Calculated properties

When a (101) slab of Zr2Ni2GaBi in I-42d (Ni-terminated, with ZrBi, Ni and ZrGa beneath, from the bulk band edges) is calculated with r2SCAN, the ionization energy is 4.3 eV.
We ran HSE06 on the (001) surface of AgSb2F12 in P-1 (ending in F over F and SbF, from the bulk band edges) (remark: The electron affinity lies outside the usual range, so it may be wrong) and found that its ionization energy is 11.7 eV.
When the (021) surface of TlCuHfS3 in Cmcm (ending in S over Hf, from the bulk band edges) is calculated with r2SCAN, the ionization energy is 5.4 eV.
When a (11-22) slab of SrSiTeO6 in P312 (O-terminated, with O beneath, from the bulk band edges) is calculated with r2SCAN, the ionization energy is 7.6 eV.